First-principles data

Formula, Symmetry, Case, Method, Remark, Defect formation enthalpy ΔHf [eV]
WGeSi, "I4mm, No. 107", "Ge_{W}⁰, 27-atom supercell, elemental reference states", MACE-MPA-0 (machine-learned potential), -, 3.1
Sn₃GeO₈, "Immm, No. 71", "V_{O}⁰ (site 2 of 3), 24-atom supercell, elemental reference states", SevenNet-l3i5 (machine-learned potential), -, 3.9
MgZn2O3, R3, "neutral O vacancy (site 4 of 4), 24-atom cell, from the pure elements", PBEsol, -, 3.9
Ti4GaC2Bi, P-6m2, "neutral Bi vacancy, 32-atom cell, from the pure elements", MACE-MPA-0 (machine-learned potential), -, 0.2
AgCuAl2O4, P-6m2, "neutral Cu-on-Al antisite, 32-atom cell, from the pure elements", PBE, -, 6.5
PbCdTe₂, "R3̄m, No. 166", "V_{Cd}⁰, 28-atom supercell, elemental reference states", AM05, doubtful: it includes the strain energy of another functional's geometry, 1.2
Sn₃Ge₅, "P3m1, No. 156", "V_{Sn}⁰ (site 2 of 3), Sn-rich case, periodic cell with 32 atoms", PET-MAD-S 1.6+D3(BJ) (machine-learned potential), -, 2.5
SiC, "C2/m, No. 12", "V_{Si}⁰ (3-fold site), Si-rich case, periodic cell with 48 atoms", PBEsol, -, 2.9